First-principles data

Within r2SCAN, CaPd₂As₂ (space group I4/mmm) (-4.5% (001) biaxial strain) is found to have a V/N of 18.2 Å³/atom.
Pd3Ir2NiSi3 (space group Pm) was studied in r2SCAN, where its V/N equals 13.6 Å³/atom.
Within rev-vdW-DF2, PdMoTe₄ (space group P2/m) is found to have a V/N of 25.5 Å³/atom.
Within PBE, Mg₃Fe₂Ga₇ (space group C2/c) is found to have a V/N of 17.1 Å³/atom.
Within PET-OMat-S (machine-learned potential), B₄N₃P (space group Cm) (-0.75% (001) biaxial strain) is found to have a V/N of 7.3 Å³/atom.
NiAl₇ (space group C2/m) (-0.75% (001) biaxial strain) was studied in MACE-MPA-0 (machine-learned potential), where its V/N equals 15.2 Å³/atom.
Within PBE, CdZr2NiIn (space group Cmmm) is found to have a V/N of 19.9 Å³/atom.
NiCu₅ (space group P4/mmm) was studied in PBE, where its V/N equals 11.6 Å³/atom.
Within PBE+D3(BJ), WS3 (space group P4/ncc) is found to have a V/N of 23.4 Å³/atom.
Ca₂Hg₃Ge (space group R3̄m) was studied in SevenNet-0 (machine-learned potential), where its V/N equals 25.4 Å³/atom.
Within SevenNet-l3i5 (machine-learned potential), RhCuAl₃ (space group P3̄m1) is found to have a V/N of 15.5 Å³/atom.
Within SevenNet-l3i5 (machine-learned potential), BiAl₃O₆ (space group Cm) is found to have a V/N of 12.2 Å³/atom.